Computed values

Crystal  Symmetry  Method  ΔE<sub>f</sub> [eV atom⁻¹]  experiment
Ba<sub>3</sub>Ca<sub>4</sub>H<sub>12</sub>BrCl  P-6  DFT-r2SCAN  -0.92  -
Sc<sub>6</sub>Ti<sub>20</sub>WC<sub>26</sub>  R-3m  DFT-r2SCAN  -0.83  -
Fe<sub>2</sub>Pd<sub>2</sub>Pt  P4/m  DFT-r2SCAN  -0.20  -
WNi<sub>6</sub>Sb  P-3m1  DFT-r2SCAN  -0.01  -
LiTiIrSn  F-43m  r2SCAN+rVV10  -0.76  -
Rb<sub>4</sub>Ge<sub>12</sub>Si<sub>11</sub>  Pm-3n  r2SCAN+rVV10  -0.06  -
CaTbAlTe<sub>4</sub>  Pnma  r2SCAN+rVV10  -1.31  -
ordered RhGa<sub>0.5</sub>Al<sub>0.5</sub>  P4/mmm  DFT-r2SCAN  -0.94  -
AcAsSe  Pnma  DFT-r2SCAN  -1.79  -
La<sub>2</sub>PdGe<sub>6</sub>  Cmce  DFT-r2SCAN  -0.65  -
AsSeCl  P2<sub>1</sub>/c  r2SCAN+rVV10  -0.44  -
ZnAl<sub>12</sub>  P6<sub>3</sub>/m  DFT-r2SCAN  0.03  -
Al<sub>8</sub>SnO<sub>14</sub>  C2/m  DFT-r2SCAN  -3.03  -
Ba<sub>7</sub>Cu<sub>2</sub>Bi  P3m1  r2SCAN+rVV10  -0.21  -
HgSb<sub>2</sub>O<sub>6</sub>  P-31m  r2SCAN+rVV10  -1.33  -
Au2In3Sn  Pn-3m  DFT-r2SCAN  -0.25  -
La<sub>2</sub>SbN  P4/nmm  r2SCAN+rVV10  -1.61  -
BaThSbS  R3m  r2SCAN+rVV10  -1.68  -
LiScCuAl  F-43m  DFT-r2SCAN  -0.39  -
HgCdZn(SH)S2Cl  P3m1  HSE06+D3  -0.62  -
La<sub>2</sub>Tm<sub>3</sub>Ru<sub>2</sub>  C2/c  DFT-PBEsol  -0.32  -
Ba4Sr4Y4Al3SiO17N2F  P1  DFT-r2SCAN  -3.17  -
MgGa<sub>2</sub>N<sub>2</sub>  P6<sub>3</sub>/mmc  DFT-r2SCAN  -0.67  -
Fe3Co3B2Te  P42/mcm  DFT-r2SCAN  -0.10  -
Cd2Zn2Ti9N8  P-3m1  DFT-r2SCAN  -1.51  -
YCdAsSe  C2/m  r2SCAN+rVV10  -1.23  -
CaY<sub>6</sub>ZrCON<sub>6</sub>  P4/mmm  r2SCAN+rVV10  -2.03  -
ReSi  P213  DFT-PBEsol  -0.36  formation enthalpy = -42.6 kJ/mol (298 K)
Cs<sub>2</sub>PbSnBr<sub>2</sub>Cl<sub>4</sub>  P2<sub>1</sub>/m  r2SCAN+rVV10  -1.65  -
YTa<sub>3</sub>N<sub>6</sub>  P2<sub>1</sub>/m  DFT-r2SCAN  -1.38  -
AlCr<sub>2</sub>N<sub>3</sub>  P-3m1  r2SCAN+rVV10  -1.13  -
KVN<sub>2</sub>  C2/c  DFT-r2SCAN  -0.93  -